Simulation summary

| compound | system | functional | remark | result |
|---|---|---|---|---|
| bare, unpassivated amorphous InGaZnO<sub>4</sub> | F atom (bonded to Zn and Ga of the surface) of reacted CF2 (split into CF (on Ga and O) and F (on Ga and Zn)), coverage 0.86 per nm² | HSE06 ΔSCF on r2SCAN+rVV10 geometries | not checked against measurements; one small patch, and a learned potential made the glass; other products may be lower | core-level F 1s binding-energy shift (relative to F bonded to C in gaseous CF2) -5.31 eV |
| amorphous SiO<sub>2</sub> film surface with an areal OH density of 4.1/nm² | tetrakis(dimethylamido)zirconium adsorbed on a full inhibitor layer of bis(dimethylamino)dimethylsilane (bound by SiMe2(NMe2)2 + H* → SiC4H12N* + C2H7N; 2.1 per nm²), 1.45 nm² cell, gas at 10 Pa | transition-state theory on rev-vdW-DF2//r2SCAN+rVV10 | not checked against measurements; one patch of a glass that a learned potential made; the slab has a lower form; with estimated vibrations | log10 of the equilibrium fractional coverage by the intact molecule, ignoring reactions (250 °C) -9.7 |